First-principles data

We ran r²SCAN+SOC on the point defect P_As (4-fold site) in LaCoNiAs2 [Cmme, No. 67] (1 in 12) and found that its energy of substitution is -0.53 eV.
When SrRuGa (101) [P4/nmm, No. 129] (3.8 Å film) is calculated with r2SCAN, the density of electronic states g(E) within roughly 0.2 eV on either side of the Fermi level is 0.476 states/eV per atom.
When a neutral Rh vacancy in V6RhCu [Pm-3] (32-atom cell) is calculated with PBEsol, the density of electronic states g(E) within roughly 0.4 eV on either side of the Fermi level is 1.193 states/eV per atom.
We ran PET-OMat-S (machine-learned potential) on TaNbN2 [P-62m] and found that its lowest zone-center optical phonon frequency (negative if imaginary) is 157.4 cm^-1.